An O atom (neighbours Ga at 1.89 Å (which has 4 O), In at 2.12 Å (3 O), In at 2.15 Å (5 O); 3.39 Å from the defect) at an O vacancy (charge 0; the missing O was bonded to 2 In and 2 Zn; nearest metals In at 1.5 Å, Zn at 2.3 Å, In at 2.3 Å, Zn at 3.3 Å and Ga at 3.4 Å) in a-InGaZnO4 at a low density of 5.24 g/cm³ was studied in r2SCAN (remark: not checked against measurements; a learned potential made the glass; with the core hole its sign may differ), where its initial-state O 1s binding-energy shift (relative to its element's mean in the defect-free film) equals 0.11 eV and its initial-state O 1s binding-energy shift (relative to the same atom without the defect) equals -0.39 eV.